Computed values

| crystal | space group | functional | result |
|---|---|---|---|
| AcRhSbO6 | P-31c | HSE06 | maximum magnitude of the atomic-sphere moment μ(Rh) 0.60 μB |
| TiCrAl6 | P4/mmm | r2SCAN | plasma frequency 4.24 eV; root mean square (RMS) electron velocity on the Fermi surface 5.85 ×10⁵ m/s; ρ0 × λ 19.0 ×10⁻¹⁶ Ω m²; minimum unscreened plasma frequency 4.06 eV; maximum Drude plasma frequency 4.32 eV; resistivity–mean free path product along the best axis 18.0 ×10⁻¹⁶ Ω m² |
| Co3Ir2 | R-3m | r2SCAN | average interband dielectric loss factor ε″ over the 800–2500 nm band 52 |
| Co4RuGa5 | P4/mmm | r2SCAN | magnetization M 0.00 μB/atom |